At the harmonic transition-state theory on optB88-vdW//rev-vdW-DF2 level, H loss from Ru(C6H6)(chd)* to give Ru(cyclo[CCHCHCHCHCH])(chd)*, with H left adsorbed, on Ru(10-15) already covered by 5.9 adsorbed CO per nm² (1.69 nm² cell, chd: 1,3-cyclohexadiene) (remark: the same calculation in rev-vdW-DF2 missed its lab check on clean surfaces' barriers; any barrier to entering the layer is left out; may be too fast, as any rise to the separated fragments isn't counted) shows a log10(reaction probability per collision from the gas) at 300 °C, site blocking by the layer ignored of 0.0.
At the r²SCAN+rVV10 level, a surface O atom (bonded to 3 Hf, and to Ti of the adsorbate; 1.5 Å below the adsorbate-free surface's top heavy atom) beside the adsorbed product of the step O-H* + Ti(OiPr)4 → O-Ti(OiPr)3* + iPrOH on HfO2(-111) (monoclinic, hydroxylated, 2.3 terminal OH + 2.3 bridging OH + 2.3 H2O per nm²) (surface concentration Γ = 0.76 nm⁻²) (remark: the product may have lower forms) shows a d_min(O–Hf) of 2.19 Å, a longest O-Hf bond distance of 2.33 Å and a distance from surface O to the bonded Ti atom of the adsorbate of 2.09 Å.
At the RPBE//rev-vdW-DF2 level, the reaction CHC* → CH* + C* on Al/Cu-terminated η2-CuAl(001) (axes b < c < a) (remark: the surface itself rearranges) shows an activation energy from the adsorbed reactant of 1.94 eV.
According to DFT (r2SCAN), an O atom (neighbours In at 2.05 Å (which has 6 O), In at 2.19 Å (5 O), In at 2.21 Å (6 O); 3.93 Å from the defect) at an O vacancy holding one H (charge -1; as H on metal; the missing O was bonded to 1 In and 2 Ga; nearest metals Ga at 1.7 Å, Ga at 1.9 Å, In at 2.2 Å, In at 3.2 Å and Ga at 3.5 Å) in amorphous indium gallium oxide with an atomic In:Ga ratio of 1:2 (remark: such values missed their lab check; a learned potential made the glass; the structure isn't a minimum in HSE06; metals trap two of the electrons, and in HSE06 such forms are almost never as stable as charge +1) has a nuclear quadrupole coupling constant C_Q of ¹⁷O of 6.05 MHz and an asymmetry ηQ of the quadrupole coupling tensor of 0.36.